{"formula": "dual cation-doped m-HfO2 (P21/c) with Gd on 12.5% and Ge on 6.25% of cation sites and charge-compensating vacancies on 3.12% of O sites", "case": "relaxed lattice parameters and positions (zero stress), one Hf26Gd4Ge2O62 SQS, no configurational averaging", "xc": "HSE06 on r²SCAN+rVV10 geometries", "remark": "not checked against measurements; a more distorted form of the stress-free monoclinic phase is lower", "energy difference from the polar Pca2_1 phase, E − E(Pca2_1) [meV per formula unit]": -22.3}
{"formula": "vacancy-compensated antipolar Pbca-Hf0.5Zr0.5O2 (6.25 cation% La, 6.25 cation% Y, 3.12% of O sites vacant)", "case": "relaxed lattice parameters and positions (zero stress), one Hf14Zr14La2Y2O62 SQS, no configurational averaging", "xc": "r²SCAN+rVV10", "remark": "not checked against measurements", "energy difference from the polar Pca2_1 phase, E − E(Pca2_1) [meV per formula unit]": -2.9}
{"formula": "P21/c ZrO2 containing clusters of neighboring substitutional Ce atoms at an overall cation fraction of 12.5%", "case": "Zr28Ce4O64 supercell, zero stress", "xc": "HSE06 on r²SCAN+rVV10 geometries", "remark": "not checked against measurements", "energy difference from the polar Pca2_1 phase, E − E(Pca2_1) [meV per formula unit]": -36.9}
{"formula": "P21/c HfO2 co-doped with 3.12% Gd on the cation sublattice and 1.56% F on the anion sublattice", "case": "relaxed lattice parameters and positions (zero stress), one Hf31GdO63F SQS, no configurational averaging", "xc": "PBEsol", "remark": "not checked against measurements", "energy difference from the polar Pca2_1 phase, E − E(Pca2_1) [meV per formula unit]": -56.5}
{"formula": "Gd,Ga-codoped t-Hf0.5Zr0.5O2 (P42/nmc) with 6.25% Gd and 6.25% Ga on the cation sublattice and 3.12% of O sites vacant for charge compensation", "case": "relaxed lattice parameters and positions (zero stress), one Hf14Zr14Gd2Ga2O62 SQS, no configurational averaging", "xc": "PBEsol", "remark": "the same calculation in r2SCAN+rVV10 missed its lab check", "energy difference from the polar Pca2_1 phase, E − E(Pca2_1) [meV per formula unit]": -20.9}
{"formula": "orthorhombic Pbcn HfO2", "case": "at zero stress", "xc": "HSE06 on r²SCAN+rVV10 geometries", "remark": "not checked against measurements", "energy difference from the polar Pca2_1 phase, E − E(Pca2_1) [meV per formula unit]": -4.1}
{"formula": "tetragonal (P42/nmc) ZrO2 with Sc on 6.25% of the cation sites and Nb on 6.25% of the cation sites", "case": "stress-free, one quasi-random Zr28Sc2Nb2O64 cell", "xc": "r2SCAN", "remark": "the same calculation in r2SCAN+rVV10 missed its lab check", "energy difference from the polar Pca2_1 phase, E − E(Pca2_1) [meV per formula unit]": 29.3}
{"formula": "Y,Ce-codoped t-Hf0.5Zr0.5O2 (P42/nmc) with 6.25% Y and 3.12% Ce on the cation sublattice and 1.56% of O sites vacant for charge compensation", "case": "relaxed lattice parameters and positions (zero stress), one Zr15Hf14Y2CeO63 SQS, no configurational averaging", "xc": "r2SCAN", "remark": "the same calculation in r2SCAN+rVV10 missed its lab check", "energy difference from the polar Pca2_1 phase, E − E(Pca2_1) [meV per formula unit]": 19.0}